First-principles data

CaYCuS3 (Cmcm) | r2SCAN | energy offset between the first and second valence bands: 0.00 eV
TlH₂PO₃ (#33) | r2SCAN | energy offset between the first and second valence bands: 0.22 eV